Simulation summary

Task: estimate the HSE06 result for Cs₂CrTe₂ in Ibam, No. 72.
Answer: calculated least direct gap 0.66 eV

Task: estimate the HSE06 result for LiGaGe2N4 in I-42m.
Answer: calculated least direct gap 3.47 eV, density 5.33 g/cm³ and energy above competing phases 33 meV/atom

Task: estimate the HSE06 result for Cs₃SrSiS₄I in C2/c, No. 15.
Answer: calculated least direct gap 4.20 eV and calculated band gap with spin-orbit coupling 4.14 eV

Task: estimate the HSE06 result for Sc₂RuGe in F4̄3m, No. 216.
Answer: calculated least direct gap 1.54 eV, density 6.70 g/cm³ and energy above competing phases 240 meV/atom

Q: What does HSE06 give for BaCuAsSe₃ in P3̄, No. 147?
A: The calculated least direct gap is 2.30 eV.

Q: What does r2SCAN+U give for MgCoCr₄O₈ in F4̄3m, No. 216?
A: The calculated least direct gap is 3.05 eV.

Q: What does HSE06 give for CdZnS2 in P-4m2?
A: The calculated least direct gap is 2.58 eV.

Task: estimate the r²SCAN result for Cs₂NaFeF₆ in Fm3̄m, No. 225.
Answer: calculated least direct gap 2.87 eV

Task: estimate the HSE06 result for SrSc₂S₄ in Pnma, No. 62.
Answer: calculated least direct gap 2.32 eV, density 3.36 g/cm³ and energy above competing phases -35 meV/atom

Task: estimate the HSE06 result for ZnAl₂Te₄ in I4̄2m, No. 121.
Answer: calculated least direct gap 2.28 eV, density 4.84 g/cm³ and energy above competing phases 8 meV/atom
Experiment gives ZnAl2Te4 (phase not stated) a density of 4.95 g/cm³ (defect chalcopyrite structure uncertain).

Task: estimate the HSE06 result for Cu₃TaTe₂Se₂ in Cmm2, No. 35.
Answer: calculated least direct gap 2.56 eV, density 6.37 g/cm³ and energy above competing phases 1 meV/atom

Task: estimate the HSE06 result for Tl₅SrTiVS₈ in P2₁2₁2, No. 18.
Answer: calculated least direct gap 2.60 eV and calculated band gap with spin-orbit coupling 2.46 eV